Calculated properties

- MgZn2O3 (No. 164), (11-20) face, d_slab = 4.5 Å: r2SCAN VBM depth below vacuum 4.56 eV
- Pb2CdO2I2, N atom occupying an O lattice site in a sheet, substitution level 1/10: HISS VBM depth below vacuum 6.46 eV
- Sn2Ge3S2Se3 (No. 8), (010) face, d_slab = 4.0 Å: HSEsol VBM depth below vacuum 5.32 eV
- Ga2AlP2Sb (No. 8), (010) face, d_slab = 6.0 Å: N12-SX VBM depth below vacuum 5.50 eV